DFT results

At the MACE-MPA-0+D3(BJ) (machine-learned potential) level, the (001) surface plane of monoclinic SnGeSi in C2/m (10.6 Å film, hydrogen-capped) shows a surface formation energy with respect to the bulk and H<sub>2</sub> molecules of 0.640 J m⁻².

At the PET-OMAD-S (machine-learned potential) level, the (10-10) surface of Ge3Si in P63mc (13.7 Å film, hydrogen-capped) shows a surface formation energy with respect to the bulk and H<sub>2</sub> molecules of 0.241 J m⁻².

At the WC level, the (11-20) surface plane of rhombohedral SnSiGe<sub>2</sub> in R3m (8.2 Å film, hydrogen-capped) (remark: doubtful: it includes the strain energy of another functional's geometry) shows a surface formation energy with respect to the bulk and H<sub>2</sub> molecules of 0.153 J m⁻².

At the RPBE level, the (11-20) surface of Sn2GeSi in R3m (8.6 Å film, hydrogen-capped) (remark: doubtful: it includes the strain energy of another functional's geometry) shows a surface formation energy with respect to the bulk and H<sub>2</sub> molecules of 0.339 J m⁻².

At the PBEsol level, the (11-20) surface plane of trigonal SnSi<sub>2</sub> in P3m1 (4.1 Å film, hydrogen-capped) shows a surface formation energy with respect to the bulk and H<sub>2</sub> molecules of 0.192 J m⁻².

At the MACE-MPA-0 (machine-learned potential) level, the (110) surface plane of 3C-SiC (6.1 Å film, hydrogen-capped) shows a surface formation energy with respect to the bulk and H<sub>2</sub> molecules of -0.402 J m⁻².

According to r2SCAN, the (110) surface plane of zinc-blende SiGe (9.9 Å film, hydrogen-capped) has a surface formation energy with respect to the bulk and H<sub>2</sub> molecules of 0.251 J m⁻².

According to PET-OMAD-S (machine-learned potential), the (11-20) surface plane of trigonal SnSi<sub>2</sub>Ge<sub>3</sub> in P3m1 (4.1 Å film, hydrogen-capped) has a surface formation energy with respect to the bulk and H<sub>2</sub> molecules of 0.227 J m⁻².

According to SevenNet-0 (machine-learned potential), the (001) surface plane of Ge (5.8 Å film, hydrogen-capped) has a surface formation energy with respect to the bulk and H<sub>2</sub> molecules of 0.360 J m⁻².

At the PBE level, the (111) surface plane of Si (15.8 Å film, hydrogen-capped) shows a surface formation energy with respect to the bulk and H<sub>2</sub> molecules of 0.119 J m⁻².

At the r2SCAN level, the (11-20) surface of SnGe4Si in P3m1 (6.1 Å film, hydrogen-capped) (remark: doubtful: it includes the strain energy of another functional's geometry) shows a surface formation energy with respect to the bulk and H<sub>2</sub> molecules of 0.274 J m⁻².

At the rev-vdW-DF2 level, the (11-20) surface plane of trigonal Sn<sub>2</sub>SiGe<sub>3</sub> in P3m1 (8.4 Å film, hydrogen-capped) (remark: doubtful: it includes the strain energy of another functional's geometry) shows a surface formation energy with respect to the bulk and H<sub>2</sub> molecules of 0.405 J m⁻².